Calculated properties

1. Na2WO4 [Fd-3m], +2.4% biaxial strain in the (001) plane, other dimensions held: HSE06@PBE calculated band gap 6.3 eV
2. ordered LiTa₀.₅Nb₀.₅O₃ [R3, rhombohedral], +1% (0001) biaxial strain: HSE06@PBE calculated band gap 6.0 eV
3. MnCd₂Zn₅O₈ [P3m1, trigonal]: PBEsol density of states within about 0.4 eV of the Fermi level 0.063 states/eV per atom, spin polarisation near the Fermi level 65.51 %, largest spin moment on one atom 3.754 μB
4. ordered W₀.₅Mo₀.₅S₁.₇₅Se₀.₂₅ [P3m1, trigonal], -1% (0001) biaxial strain: PBE+D3(BJ) mean electron effective mass 0.53 electron masses